Compound; Symmetry; Functional; Result
Ag₈Cd₄Si₄TeS₁₅; Cm, #8; r2SCANh; "theoretical E_g (with SOC) 1.62 eV; D_calc 4.64 g/cc; decomposition energy ΔE_d (compound minus competing phases) 32 meV/atom"
Hf₁₅SiO₃₂; P1, #1; HSE06; theoretical E_g (with SOC) 5.86 eV
Pb₈ZrTi₁₅O₄₈; Cm, #8; B3LYP; "theoretical E_g (with SOC) 2.50 eV; D_calc 6.01 g/cc; decomposition energy ΔE_d (compound minus competing phases) 60 meV/atom"
Mg₈Ga₁₅AlSi₈As₃₂; I4̄, #82; r2SCANh; "theoretical E_g (with SOC) 1.64 eV; D_calc 4.39 g/cc; decomposition energy ΔE_d (compound minus competing phases) 14 meV/atom"